Ga3PdPt2Sc3 (space group P-62m) by r2SCAN => Ga 4s orbital occupancy per atom 1.2, mean energy of the filled gallium 4s states measured from the Fermi level -6.64 eV, Ga 4p orbital occupancy per atom 2.4, mean energy of the filled gallium 4p states measured from the Fermi level -2.81 eV
Cs3SrV2F9 (space group P-3m1) by r2SCAN+U => Cs 5p orbital occupancy per atom 5.9, Cs 5p-band center vs. VBM (occupied states) -8.92 eV, V 3d orbital occupancy per atom 3.4, V 3d-band center vs. VBM (occupied states) -0.68 eV, F 2p orbital occupancy per atom 5.8, F 2p-band center vs. VBM (occupied states) -5.55 eV
MgB4O7 (magnesium tetraborate) (space group Cmcm) by r2SCAN => B 2p orbital occupancy per atom 1.1, B 2p-band center vs. VBM (occupied states) -6.15 eV, O 2p orbital occupancy per atom 5.0, O 2p-band center vs. VBM (occupied states) -3.85 eV
HfPtY (space group Pnma) by r2SCAN => Y 4d orbital occupancy per atom 2.0, mean energy of the filled yttrium 4d states measured from the Fermi level -2.11 eV, Hf 5d orbital occupancy per atom 3.0, mean energy of the filled hafnium 5d states measured from the Fermi level -2.24 eV, Pt 5d orbital occupancy per atom 8.8, mean energy of the filled platinum 5d states measured from the Fermi level -4.08 eV
LaRu2Ga2 (space group I4/mmm) by r2SCAN => Ga 4s orbital occupancy per atom 1.1, mean energy of the filled gallium 4s states measured from the Fermi level -6.63 eV, Ga 4p orbital occupancy per atom 2.1, mean energy of the filled gallium 4p states measured from the Fermi level -2.58 eV
Co5La12Ru (space group C2/m) by r2SCAN+rVV10 => Ru 4d orbital occupancy per atom 7.4, mean energy of the filled ruthenium 4d states measured from the Fermi level -2.13 eV
Rh2SiSr (space group Pmmn) by r2SCAN => Rh 4d orbital occupancy per atom 8.6, mean energy of the filled rhodium 4d states measured from the Fermi level -2.18 eV, Si 3p orbital occupancy per atom 2.8, mean energy of the filled silicon 3p states measured from the Fermi level -3.57 eV
GaIrMnNi (space group I-4m2) by r2SCAN => Mn 3d orbital occupancy per atom 5.6, mean energy of the filled manganese 3d states measured from the Fermi level -3.16 eV, Ni 3d orbital occupancy per atom 8.9, mean energy of the filled nickel 3d states measured from the Fermi level -1.94 eV, Ir 5d orbital occupancy per atom 8.2, mean energy of the filled iridium 5d states measured from the Fermi level -3.31 eV
Br8Co2PdRb (space group P-1) by r2SCAN+U+rVV10 => Br 4p orbital occupancy per atom 5.4, Br 4p-band center vs. VBM (occupied states) -2.33 eV
NaPaRb2S4 (space group P2/m) by r2SCAN+rVV10 => Rb 4p orbital occupancy per atom 6.0, Rb 4p-band center vs. VBM (occupied states) -10.31 eV, Pa 6d orbital occupancy per atom 2.7, Pa 5f orbital occupancy per atom 1.7, Pa 5f-band center vs. VBM (occupied states) -0.95 eV, S 3p orbital occupancy per atom 4.8
Rh3PdGe2 (space group Pmc21) by r2SCAN => Rh 4d orbital occupancy per atom 8.4, mean energy of the filled rhodium 4d states measured from the Fermi level -2.60 eV, Pd 4d orbital occupancy per atom 9.3, mean energy of the filled palladium 4d states measured from the Fermi level -3.24 eV, Ge 4s orbital occupancy per atom 1.3, mean energy of the filled germanium 4s states measured from the Fermi level -9.71 eV
PdZn2 (space group C2/c) by r2SCAN => Pd 4d orbital occupancy per atom 9.6, mean energy of the filled palladium 4d states measured from the Fermi level -3.56 eV, Zn 3d orbital occupancy per atom 10, mean energy of the filled zinc 3d states measured from the Fermi level -7.76 eV
Al16Rh7Sc6 (space group Fm-3m) by r2SCAN => Sc 3d orbital occupancy per atom 1.8, mean energy of the filled scandium 3d states measured from the Fermi level -1.91 eV, Rh 4d orbital occupancy per atom 8.5, mean energy of the filled rhodium 4d states measured from the Fermi level -3.30 eV, Al 3p orbital occupancy per atom 2.3, mean energy of the filled aluminum 3p states measured from the Fermi level -3.76 eV
La5Rh2 (space group C2/c) by r2SCAN => La 5d orbital occupancy per atom 2.2, mean energy of the filled lanthanum 5d states measured from the Fermi level -1.55 eV, La 4f orbital occupancy per atom 0.1, mean energy of the filled lanthanum 4f states measured from the Fermi level -1.70 eV, Rh 4d orbital occupancy per atom 8.3, mean energy of the filled rhodium 4d states measured from the Fermi level -2.66 eV
Mg3As2 (magnesium arsenide) (space group P4_2/nmc) by r2SCAN => As 4s orbital occupancy per atom 1.8, As 4s-band center vs. VBM (occupied states) -9.94 eV, As 4p orbital occupancy per atom 5.0, As 4p-band center vs. VBM (occupied states) -1.75 eV
Ag3F8K2 (space group P4/mmm) by r2SCAN => K 3p orbital occupancy per atom 6.0, mean energy of the filled potassium 3p states measured from the Fermi level -11.98 eV, Ag 4d orbital occupancy per atom 9.3, mean energy of the filled silver 4d states measured from the Fermi level -3.04 eV, F 2p orbital occupancy per atom 5.7, mean energy of the filled fluorine 2p states measured from the Fermi level -3.73 eV